Compound & Symmetry & lab value & Theory & Remark & Result \\
\hline
Ca2La4CoNi3 & Cm & - & r2SCAN & without LO-TO splitting & highest zone-center phonon 170 cm-1 \\
Hf-In-Ga compound Hf$_2$InGa & #38 & - & N12 & - & density of states within about 0.2 eV of the Fermi level 0.554 states/eV per atom; mean Fermi velocity 5.493 10⁵ m/s \\
dolomite CaMgC$_2$O$_6$ & - & - & HISS & - & lowest optical phonon at the zone centre (negative if imaginary) 162.8 cm⁻¹ \\
chalcopyrite BeSiN$_2$ & #122 & BeSiN2 (wurtzite, P63mc): density = 3.24 g/cm³ (calculated from lattice parameters, X-ray) & r2SCAN & - & lattice constant a 4.054 Å; lattice constant c 8.120 Å; density 3.242 g/cm³; mean distance to the nearest neighbour 1.749 Å; shortest distance from Si to its first shell of neighbours 1.742 Å; longest distance from Si to its first shell of neighbours 1.742 Å \\